Computed values

Formula; Symmetry; Functional; Position of the reflectivity dip [nm]; Reflectance at the local minimum of the reflection spectrum [%]
trigonal CaLa2As3; No. 164; r²SCAN+rVV10; 540; 22